First-principles data

Compound  System  Method  Remark  Infrared intensity gained (per cell, as that of one line of the same height) [km/mol]
α-cristobalite SiO2(101) with 4.9 single silanols per nm²  gain peak (mostly the rock of CH3 bonded to N; the higher in wavenumber of 2 such) in the infrared difference spectrum (after less before, reacting groups only, field normal to the surface, 20 cm-1 line width) of the step O-H* + SiMe2(NMe2)2 → O-SiMe(NMe2)2* + CH4, 1.6 nm² cell  r²SCAN+rVV10  not checked against measurements; the product may have lower forms  15